First-principles data

BaCaZnIn in F-43m, (110) surface, 5.5 Å film / r2SCAN / density of states within about 0.2 eV of the Fermi level 0.914 states/eV per atom
PtTe5 in Cmmm, No. 65 / PBEsol / density of states within about 0.2 eV of the Fermi level 0.327 states/eV per atom
TiMo2, (110)-oriented slab, thickness ≈ 11 Å, Nb substituted for the outermost Ti / r2SCAN (remark: doubtful) / density of states within about 0.2 eV of the Fermi level 0.723 states/eV per atom
(1 1 0) ScPt5Zn4 surface in P4/mmm, No. 123, 4.1 Å thick film / r2SCAN / density of states within about 0.2 eV of the Fermi level 0.403 states/eV per atom
(10-10) Mg2HfPt3 surface in P-3m1, No. 164, 7.9 Å thick film / rev-vdW-DF2 / density of states within about 0.2 eV of the Fermi level 0.459 states/eV per atom
(0 1 0) ordered CaGa1.5Al0.5 surface in Cm, No. 8, 4.5 Å thick film / LDA (remark: doubtful) / density of states within about 0.2 eV of the Fermi level 0.888 states/eV per atom
(1 1 0) Ca2MgAu surface in P4/mmm, No. 123, 7.6 Å thick film / SG4 (remark: doubtful) / density of states within about 0.2 eV of the Fermi level 0.873 states/eV per atom
(1 0 0) Ni4Cu3Al surface in I4/mmm, No. 139, 3.6 Å thick film / PBEsol / density of states within about 0.2 eV of the Fermi level 1.082 states/eV per atom
YGaI in P-3m1, No. 164 / LDA / density of states within about 0.2 eV of the Fermi level 0.244 states/eV per atom
(1 1 0) MnP-type PdSn surface, 6.6 Å thick film / HSE06 / density of states within about 0.2 eV of the Fermi level 0.410 states/eV per atom
Cr2B, (010)-oriented slab, thickness ≈ 7 Å, Fe substituted for the outermost Cr / r2SCAN (remark: doubtful) / density of states within about 0.2 eV of the Fermi level 0.712 states/eV per atom / spin polarisation near the Fermi level 13.80 % / largest spin moment on one atom 2.683 μB
(1 1 0) W4Cr5 surface in I4/mmm, No. 139, 12.6 Å thick film / PBEsol / density of states within about 0.2 eV of the Fermi level 0.789 states/eV per atom